Calculated properties

TlSnGaF6 (space group P3, no. 143) by PBEsol (remark: doubtful) → unit-cell parameter c 5.432 Å